crystal  symmetry  functional  remark  magnetic moment [μB/atom]
phenacite-type GeO4Zn2  -  r2SCAN+rVV10  -  0.00
BaTb2Se4  Pnma  r2SCAN meta-GGA  4f moments left out  0.00
AsTe5Zr4  R-3m, rhombohedral  r2SCAN meta-GGA  -  0.00
Ge2O6Ti  P42/mnm, tetragonal  r2SCAN meta-GGA  -  0.00